When C on P's site in In2AsP in I-42d is calculated with r2SCAN+rVV10 with HSE06 band edges, the transition level above valence band (0/-1) is 0.03 eV and the transition level below conduction band (0/-1) is 0.88 eV.
When Fe on W's site in 2H-WSe2 in P63/mmc (in the growth that favours it most) is calculated with r2SCAN+rVV10 with HSE06 band edges, the formation energy with Fermi level in mid gap is 1.84 eV.
When dilute Ti(Fe) in FeB₄ (iron tetraboride) in Pnnm is calculated with DFT (r2SCAN) (remark: with a chemical potential of -0.53 eV for the replaced atom), the heat of solution from its element is -1.48 eV.
We ran r2SCAN with HSE06 band edges on Y on Cd's site in rock-salt CdS in Fm-3m (in the growth that favours it most) (remark: Its formation energy is below zero at every Fermi level, so either the crystal takes up this defect in bulk, or a competing phase that would limit it isn't listed) and found that its formation energy with Fermi level in mid gap is -0.98 eV.
When the (1 1 0) surface of CaMoO₄ (calcium molybdenum oxide) in I4₁/amd (terminated by 2 O, with CaMo beneath) is calculated with DFT (r2SCAN), the filled surface states above valence top is 0.26 eV and the tensile surface stress averaged over directions is 1.1 N/m.
We ran r2SCAN+U on a random mixed crystal of SrVₓRu₁₋ₓO₃ (x = 0.25) in Pm3̄m and found that its mean nearest neighbour distances (V–O) is 1.94 Å and its mean nearest neighbour distances (Ru–O) is 1.98 Å.
We ran DFT (r2SCAN) on the (101̄0) surface of NiZr₆As₂ in P6̄2m (Zr-terminated, with As beneath) and found that its surface energy is 1.67 J/m2.
We ran hybrid DFT (HSE06) on the (0 0 1) surface of FePSe in P2₁/c (P-terminated, with Se beneath, from the bulk band edges) and found that its ionization potential is 5.93 eV.